Crystal; System; Method; Remark; Electron barrier (interface that the polarization points away from) [eV]; Electron barrier (interface that the polarization points toward) [eV]; Hole barrier (interface that the polarization points away from) [eV]; Hole barrier (interface that the polarization points toward) [eV]
a shorted capacitor of polar (Pca21) Hf0.5Zr0.5O2 (111) between Ru(0001) electrodes; 6 cation planes thick, ordered alloy, hcp Ru strained to fit the film, abrupt single-domain model, polarization counted from cubic fluorite, with 1/2 O added and 1/2 H added for each outermost cation at its top interface, polarized away from the top interface; RPBE on r2SCAN+rVV10 geometries; the same calculation in HSE06 missed its lab check; 2.08; 1.86; 2.05; 2.27